Simulation summary

## PbHgTe2 (space group R-3m)
PET-OMAD-S (machine-learned potential) results
energy of formation: -0.19 eV per atom

## Ni2Ti2P3F3 (space group R3)
DFT-PBE results
energy of formation: -1.32 eV per atom